Simulation summary

r²SCAN predicts that hexagonal PbFe3 (P63/mmc) (in the Fe3Sn lattice) has an electronic DOS in a window of about ±0.2 eV centered on the Fermi energy of 0.524 states/eV per atom, a spin polarization near EF of -32.54 % and a maximum atom-resolved spin moment of 2.717 μ_B.
rev-vdW-DF2 predicts that orthorhombic CSe2 (carbon diselenide) (Pbcn) (remark: doubtful) has a conduction-band effective mass of 1.06 m₀.
GGA-PBEsol gives cubic AlAu2Mg (Fm-3m) a VRH Poisson's ratio of 0.379, a polycrystalline longitudinal sound velocity of 3.745 km s⁻¹, a vt (polycrystal) of 1.654 km s⁻¹ and a Debye temperature from elastic constants of 218.0 K.
r²SCAN gives triclinic Cd2Ge2PBi2As (P1) (P1 ordering, 67% unlike pairs) a total-energy difference E − E(ordered C2) of -30.29 meV per atom.
TASK predicts that tetragonal MoZr3C4 (I4/mmm) has an electronic DOS in a window of about ±0.2 eV centered on the Fermi energy of 0.331 states/eV per atom.
HSE predicts that monoclinic ZnCu2GeS2Se2 (C2) has an enthalpy of formation of -0.53 eV per atom.
HSE predicts that monoclinic VTaMgO6 (Cm) has an enthalpy of formation of -2.72 eV per atom.
HISS predicts that orthorhombic In4AuCoSr2 (Amm2) has an electronic DOS in a window of about ±0.2 eV centered on the Fermi energy of 0.388 states/eV per atom.
r2SCAN+D3(BJ) gives skippenite (Bi2Se2Te) (ε_biax = +3% in the (11-20) plane) (remark: doubtful) a hole effective mass (harmonic mean over directions) of 0.369 m₀.
r²SCAN gives In2Ga3As3Sb2 (R3m) (+0.75% uniaxial strain along [0001]) a ΔE vs. the undeformed cell of 0.483 meV per atom and a tension-positive uniaxial stress of 0.788 GPa.
GGA-PBEsol predicts that orthorhombic Al3GaP4 (Pmm2) (ε_biax = -0.75% in the (100) plane) has a lowest Γ-point phonon frequency excluding acoustic modes (imaginary reported as negative) of 99.55 cm⁻¹, a mean high-frequency relative permittivity of 8.867 and an isotropically averaged refractive index n(λ → ∞) of 2.978.
r²SCAN gives orthorhombic PdCo (Pnma) a density of 10.47 g/cc, an average nearest-neighbor distance of 2.566 Å, an a-axis lattice constant of 4.565 Å, a length of lattice vector b of 4.282 Å, a c of 5.365 Å and a Pd-site bond length averaged over the 12 nearest neighbours of 2.652 Å.
GGA-PBEsol predicts that cubic ReNiSr2O6 (Fm-3m) has an enthalpy of formation of -2.08 eV per atom.
r²SCAN predicts that Zr4HfSiN2 (P-6m2) (+2.4% biaxial strain in the (0001) plane, other dimensions held) has an average nearest-neighbor distance of 2.493 Å, a smallest first-neighbour distance of nitrogen of 2.304 Å and a distance from N to its farthest first-shell neighbor of 2.313 Å.
GW (G0W0 from r2SCAN) predicts that C11H15AuCl2N2O2 (P1) has a theoretical direct band gap of 4.052 eV.
EAM (force field) gives TaPd2Ni (I4/mmm) (remark: doubtful: it relaxed to a cell whose proportions differ from the given one's by over 8%) a C44 of 58.43 GPa, a VRH Poisson's ratio of 0.420, a polycrystalline longitudinal sound velocity of 4.510 km s⁻¹, a vt (polycrystal) of 1.676 km s⁻¹ and a Debye temperature from elastic constants of 231.4 K.
HSE gives rhombohedral BiInRb2Br6 (R3) a conduction-band effective mass of 0.43 m₀.
mBJ gives rhombohedral Zn3Mg4O7 (R-3m) a hole effective mass (harmonic mean over directions) of 1.581 m₀.
r²SCAN gives trigonal Ni2Co7 (P-31m) a B0 of 218 GPa.
LAK gives tetragonal Ag7Ni (I4/mmm) a theoretical band gap Eg of 0.00 eV.
HSE predicts that tetragonal PbGa2Mn5 (I-4m2) (remark: not the ground state) has a magnetic moment of 0.00 μB/atom.
vdW-DF2 predicts that cubic AlSc3 (Pm-3m) (in the Sc3Sn lattice) has an electronic DOS in a window of about ±0.2 eV centered on the Fermi energy of 1.663 states/eV per atom, a mean Fermi velocity ⟨vF⟩ of 1.961 10⁵ m/s, a VRH shear modulus G of 31.68 GPa, a Young's modulus (Voigt–Reuss–Hill average) of 77.32 GPa, a C11 of 80.63 GPa and a C12 of 28.82 GPa.
MACE-MPA-0 (machine-learned potential) gives tetragonal TiMnLaGe2 (I-4m2) a VRH shear modulus G of 48.37 GPa, a Young's modulus (Voigt–Reuss–Hill average) of 121.9 GPa, a C11 of 132.9 GPa, a C12 of 53.42 GPa, a C13 of 64.58 GPa and a C33 of 132.6 GPa.
HSE predicts that tetragonal ZnHg2MgTe4 (P-4m2) (uniaxial strain ε = -0.5% along [001]) has a conduction-band effective mass of 0.08 m₀.
PET-OMat-S (machine-learned potential) predicts that monoclinic Ni7Fe3 (C2/m) (+4.5% biaxial strain in (001), no Poisson relaxation) has a ΔE vs. the undeformed cell of 52.47 meV per atom and a mean in-plane stress (negative in compression) of 15.35 GPa.
MACE-MPA-0 (machine-learned potential) gives monoclinic Cu8CaBaSb4 (C2/m) a VRH shear modulus G of 17.15 GPa, a Young's modulus (Voigt–Reuss–Hill average) of 46.15 GPa, a VRH Poisson's ratio of 0.345, a polycrystalline longitudinal sound velocity of 3.276 km s⁻¹, a vt (polycrystal) of 1.593 km s⁻¹ and a Debye temperature from elastic constants of 194.5 K.
HSE predicts that rhombohedral PtBaGe2 (R-3m) (remark: doubtful: it includes the strain energy of another functional's geometry) has an enthalpy of formation of -0.78 eV per atom.
GGA-PBEsol predicts that Sr6IrO (P-31m) has a theoretical band gap Eg of 0.00 eV.
SCAN+rVV10 gives BaTaRhO6 (P312) an average volume per atom of 15.2 Å³/atom.
rVV10 gives monoclinic C18H10Se2 (P21/c) an average volume per atom of 10.7 Å³/atom.
DFT-LDA predicts that tetragonal Al2Rh3Mo (P4/mmm) (remark: doubtful: the average over energy may be far from the value at the Fermi level itself, and can even change the other way) has an electronic DOS in a window of about ±0.2 eV centered on the Fermi energy of 0.402 states/eV per atom.
TM predicts that monoclinic Pt2Fe5 (C2/m) (in the Fe5Co2 lattice) has a theoretical band gap Eg of 0.00 eV.